Computed values

DFT (r2SCAN) predicts that SrBi6V4O20 (#2) has a splitting of the top two valence bands of 0.17 eV.
r2SCAN+rVV10 gives In2S5 (#9) a splitting of the top two valence bands of 0.00 eV.
r2SCAN+rVV10 gives K2CaHgBr6 (#146) a splitting of the top two valence bands of 0.07 eV.
DFT (r2SCAN) predicts that K2AlH4F (#123) has a splitting of the top two valence bands of 2.56 eV.
r2SCAN+rVV10 predicts that Rb2HgBrCl3 (Immm) has a splitting of the top two valence bands of 0.46 eV.
DFT (r2SCAN) predicts that CaBiGaO5 (#15) has a splitting of the top two valence bands of 0.13 eV.
r2SCAN+rVV10 gives Fr5HF4 (#87) a splitting of the top two valence bands of 2.65 eV.
DFT (r2SCAN) gives ZnPtO3 (#148) a splitting of the top two valence bands of 0.13 eV.
DFT (r2SCAN) predicts that AcCO (C2/m) has a splitting of the top two valence bands of 0.30 eV.
DFT (r2SCAN) predicts that AgScSe2 (R3m) has a splitting of the top two valence bands of 0.00 eV.
r2SCAN+rVV10 gives C12H18N4O2 (C2/c) a splitting of the top two valence bands of 0.03 eV.
r2SCAN+rVV10 gives FrCu3SeS (P3m1) a splitting of the top two valence bands of 0.00 eV.
DFT (r2SCAN) predicts that K8ZnTl10 (#126) has a splitting of the top two valence bands of 0.00 eV.
DFT (r2SCAN) gives LiBiW2O8 (#13) a splitting of the top two valence bands of 1.28 eV.
r2SCAN+rVV10 predicts that C11H13ClN2O2 (#4) has a splitting of the top two valence bands of 0.00 eV.
r2SCAN+rVV10 gives FrPb2Cl5 (I4/mcm) a splitting of the top two valence bands of 0.00 eV.
DFT (r2SCAN) gives SrCd2O3 (#71) a splitting of the top two valence bands of 0.01 eV.
DFT (r2SCAN) gives Li2MgGeSe4 (#31) a splitting of the top two valence bands of 0.04 eV.
r2SCAN+rVV10 predicts that CsTlWS4 (P21/m) has a splitting of the top two valence bands of 0.00 eV.
r2SCAN+rVV10 predicts that C16H11Cl2NOS (#2) has a splitting of the top two valence bands of 0.15 eV.
r2SCAN+rVV10 gives C14H13NO5 (#2) a splitting of the top two valence bands of 0.01 eV.
r2SCAN+rVV10 gives AgCdBr3 (#11) a splitting of the top two valence bands of 0.04 eV.
DFT (r2SCAN) predicts that K7Au3O2 (#139) has a splitting of the top two valence bands of 0.00 eV.
DFT (r2SCAN) gives Cs2AgBiF6 (#225) a splitting of the top two valence bands of 0.49 eV.